compound, system, functional, minimum Sn–S interatomic distance in charge state +2 [Å], off-center displacement of Sn (charge state +2) [Å]
wurtzite CdS, Sn substitutional on Cd, r²SCAN+rVV10, 2.41, 0.01